Calculated properties

optB88-vdW//rev-vdW-DF2 predicts that Al(acac)Cl2 adsorbed on Al-terminated θ-CuAl2(001) (acac: acetylacetonate) (remark: the same calculation in rev-vdW-DF2 missed its lab check on binding energies; an adsorbate has partly split) has a harmonic Gibbs free energy of adsorption at 10 Pa and 200 °C of -0.74 eV, a harmonic Gibbs free energy of adsorption at 10 Pa and 300 °C of -0.43 eV and a harmonic Gibbs free energy of adsorption at 10 Pa and 400 °C of -0.12 eV.
DFT (PBEsol) predicts that In on W's site in W in Im-3m (remark: this method missed its lab check) has an isotropic elastic dipole (positive for lattice expansion) of 6.7 eV.
RPBE//r²SCAN+rVV10 gives the removal of one surface atom as MoCl(g) on initially clean Mo(100) after adsorption of 20.2 Cl atoms per nm² (0.79 nm² slab cell) (remark: not checked against measurements; a rebuilt layer, which a real surface needn't reach; an upper bound; its electronic state is in doubt) a removal energy at the easiest site found, with any ligands taken from the surface of 3.30 eV.
transition-state theory on rev-vdW-DF2//r²SCAN+rVV10 (no better than guessing on published processes) predicts that the initial uptake of (1-ethyl-1,4-cyclohexadiene)(ethylbenzene)ruthenium with no inhibitor on pair of bare Ru(0001) and, as its reference, amorphous SiO2 with 4.1 OH/nm² (precursor partial pressure 10 Pa) (remark: this method missed its lab check on sticking probabilities; first steps on ideal surfaces, not a film's selectivity; one patch of a glass that a learned potential made; the limits are for a further step that takes 1 s or no time; the reference surface relaxed to a lower form; the slab has a lower form; this approach missed its lab check on selectivity; uptake on Ru(0001) may be too high; uptake on SiO2 is rough) has a log10 uptake-rate ratio, Ru(0001) over SiO2, at 150 °C (lower bound) of 0.5, a log10 uptake-rate ratio, Ru(0001) over SiO2, at 250 °C (lower bound) of 1.4, a log10 uptake-rate ratio, Ru(0001) over SiO2, at 350 °C (lower bound) of 2.1, a log10(uptake rate on Ru(0001) / uptake rate on SiO2) at 150 °C, upper limit of 6.6, a log10(uptake rate on Ru(0001) / uptake rate on SiO2) at 250 °C, upper limit of 9.2 and a log10(uptake rate on Ru(0001) / uptake rate on SiO2) at 350 °C, upper limit of 9.3.